Task: estimate the DFT-r2SCAN result for AlNiMoW in F-43m (remark: doubtful: a missing or small moment may come from starting with too little spin, or none).
Answer: DOS near EF (about ±0.2 eV) 0.778 states/eV per atom and mean magnitude of the group velocity on the Fermi surface 3.245 10⁵ m/s

Q: What does DFT-r2SCAN give for Ag3LiGe2O6 in P2_1 (remark: doubtful: the cell and its end members may not have kept one structure)?
A: The mixing energy relative to Ag2GeO3 and Li2GeO3 in the P212121 structure is 3.277 meV per atom.

Q: What does TM give for In2ZrCl6 in P-3m1?
A: The ΔEf is -1.49 eV atom⁻¹.

Task: estimate the HISS result for Y2In2AlN5 in R-3m.
Answer: computed minimum direct band gap 3.326 eV

Q: What does HSEsol give for CuRhTe4 in P2/m (uniaxial strain ε = +1.6% along [100])?
A: The cell volume per atom is 24.6 Å^3/atom.

Task: estimate the DFT-PBEsol result for In2Ga3Sb5 in R3m.
Answer: elastic Debye temperature θD 221.6 K

Task: estimate the HISS+SOC result for ScNbGe in P4/nmm.
Answer: cell volume per atom 18.8 Å^3/atom

Task: estimate the DFT-PBEsol result for ZrHfFe2Mn2Si4 in C222 (sheared by +1.8% between the [010] and [001] axes).
Answer: lowest q = 0 optical phonon frequency ν_opt (minus sign if imaginary) 99.86 cm^-1

Q: What does DFT-HSE06 give for AlIn3SbAs3 in Pmm2?
A: The computed energy band gap is 0.69 eV.

Task: estimate the PET-OMat-S (machine-learned potential) result for Ir4ScY3 in P4/mmm.
Answer: ΔEf -0.84 eV atom⁻¹

Task: estimate the DFT-PBEsol result for Al3Ru4W in I4/mmm (uniaxial strain ε = -2.25% along [100]).
Answer: DOS near EF (about ±0.2 eV) 0.328 states/eV per atom and axial stress under uniaxial loading (tensile positive) -7.800 GPa

Task: estimate the GFN1-xTB (tight binding) result for AuNb7 in P4/mmm (pressure: 4 GPa).
Answer: cell volume per atom 17.3 Å^3/atom

Q: What does DFT-PBEsol give for Ta10PdPt in C2/m?
A: The vt (polycrystal) is 2.068 km s⁻¹ and the elastic Debye temperature θD is 268.9 K.

Task: estimate the SCAN+rVV10 result for AuSb2 (gold diantimonide) in Pnnm.
Answer: DOS near EF (about ±0.2 eV) 0.433 states/eV per atom

Task: estimate the DFT-r2SCAN result for HfZrC2 in R3m.
Answer: cell volume per atom 16.2 Å^3/atom

Q: What does DFT-r2SCAN give for NbW2Pt3 in P4/mmm?
A: The ΔEf is -0.35 eV atom⁻¹.